First-principles data

Task: estimate the PBE0-D3(BJ)//ωB97X-D3(BJ) result for the gas-phase dissociative ionization e⁻ + CH2Ph → Ph + CH2⁺ + 2 e⁻ (parent molecule: benzyl radical) (remark: not checked against measurements).
Answer: thermodynamic threshold energy at 0 K 15.74 eV